LaCo₇O₁₂ [Im-3] by PBE+U => computed band gap on the k-point mesh, which may exceed the true gap (0 if below 0.1 eV) 0.76 eV
YScInN₃ [P3m1], applied [11-20]–[0001] shear of +3.6% by AM05 (remark: doubtful) => reciprocal of the direction-averaged inverse hole effective mass 0.504 mₑ
Laves phase CsBi₂ by rSCAN (remark: doubtful) => density of states N(E) averaged over approximately EF ± 0.2 eV 0.693 states/eV per atom
BaCdPF [P4/nmm], (001) plane strained biaxially by +4.5% by DFT (LDA) => wavenumber of the lowest-lying optical phonon at the Brillouin zone centre (negative if imaginary) 58.45 1/cm
Fe₃Pt₂Ni₃ [P4mm], -3% uniaxial strain parallel to [110] by MACE-MPA-0 (machine-learned potential) => E(ε) − E(0) 10.06 meV atom⁻¹, tension-positive uniaxial stress -8.934 GPa
anti-CdI2-type Ti2O [P-3m1], -3% biaxial strain in the (0001) plane by PET-OMAD-S (machine-learned potential) => average volume per atom 11.5 Å³ per atom
PtSn₄ [Ccce] by DFT-r2SCAN => ΔHf -0.22 eV atom⁻¹
ScInGaN₃ [P-3m1] by rev-vdW-DF2 => computed minimum direct energy gap 1.066 eV